Computed values

When the reaction O-SiCl3* + NH3 → O-SiCl2(NH2)* + HCl (co-reactant's ligand exchange; following O-H* + SiCl4 → O-SiCl3* + HCl; the grafted Si is bonded to one O of the surface) on hydroxylated α-cristobalite SiO2(101) with 4.9 single silanols per nm² (1.63 nm² slab cell) is calculated with RPBE//r2SCAN+rVV10 (remark: r2SCAN+rVV10 missed its lab check on barriers), the activation barrier (from the adsorbed state) is 0.67 eV, the transition-state energy (relative to the separated reactants) is 0.31 eV, the reverse barrier (from the adsorbed state) is 0.42 eV and the overall barrier (largest rise from any state to a later one, desorption included) is 0.67 eV.
We ran rev-vdW-DF2//r2SCAN+rVV10 on the reaction N-HfCl3* + N2H4 → N-HfCl2(NHNH2)* + HCl (co-reactant's ligand exchange; following N-H* + HfCl4 → N-HfCl3* + HCl; the grafted Hf is bonded to one N and three NH2 of the surface) on beta-Si3N4 (0001) surface, 6.0 NH2/nm² + 6.0 NH/nm² (1.50 nm² slab cell) (remark: r2SCAN+rVV10 missed its lab check on barriers; a higher saddle may lie on the way) and found that its activation barrier (from an intermediate) is 1.09 eV, its transition-state energy (relative to the separated reactants) is 0.45 eV, its reverse barrier (from an intermediate) is 1.10 eV and its overall barrier (largest rise from any state to a later one, desorption included) is 1.55 eV.
We ran rev-vdW-DF2//r2SCAN+rVV10 on the reaction Mo(NtBu)2(NMe2)* + H2 → MoH(NtBu)(NHtBu)(NMe2)* on a-Al2O3 (7.2 OH/nm²) after the reaction O-H* + Mo(NtBu)2(NMe2)2 → O-Mo(NtBu)2(NMe2)* + HNMe2 (lateral cell area: 2.22 nm²) (remark: not checked against measurements; one patch of a glass that a learned potential made; the precursor's own reaction is doubtful; the slab has a lower form) and found that its activation barrier (from the adsorbed state) is 1.63 eV, its transition-state energy (relative to the separated reactants) is 1.55 eV and its reaction energy (from the separated reactants to the adsorbed products) is -0.01 eV.
When the etch step (*Ge)(*GeH)(*Si)Si(OH) + H2O(g) → (*GeH)(*Si)Si(OH)2 + *GeH (H2O breaking the Si-Ge back bond) on OH/H-terminated Si0.5Ge0.5(100) (OH on Si and H on Ge in each dimer, alternating sides of the row) (silicon atom with starting bonds of 1.66 Å to oxygen, 2.36 Å to silicon and 2.39 and 2.47 Å to germanium, losing the 2.39 Å bond, 1.22 nm² simulation cell) is calculated with r2SCAN+rVV10 (remark: this method missed its lab check on barriers; one random arrangement of the alloy), the activation barrier (from the adsorbed state) is 1.54 eV, the transition-state energy (relative to the separated reactants) is 0.84 eV and the reverse barrier is 1.18 eV.